r2SCAN with HSE06 band edges gives erbium substituting for zirconium in cesium zirconium fluoride (Cs₂ZrF₆) [P3̄m1] (remark: further charges may be stable) a zero phonon line (electron capture at charge 0) of 5.82 eV, a relaxation energy (electron capture at charge 0) of 2.78 eV, a mean phonon energy (electron capture at charge 0) of 45 meV, a lower bound on the Huang Rhys factor (electron capture at charge 0) of 62.1, a classical barrier to nonradiative capture (electron capture at charge 0) of 0.83 eV and an emission peak if radiative (electron capture at charge 0) of 3.04 eV.
r2SCAN+rVV10 with HSE06 band edges gives a selenium vacancy in ordered AgAlTe₀.₅Se₁.₅ [C2] (Wyckoff position 4c at (0.25, 0.27, 0.71)) a zero phonon line (hole capture at charge -1) of 1.80 eV, a relaxation energy (hole capture at charge -1) of 0.24 eV, a mean phonon energy (hole capture at charge -1) of 23 meV, a lower bound on the Huang Rhys factor (hole capture at charge -1) of 10.5, a classical barrier to nonradiative capture (hole capture at charge -1) of 2.49 eV and an emission peak if radiative (hole capture at charge -1) of 1.56 eV.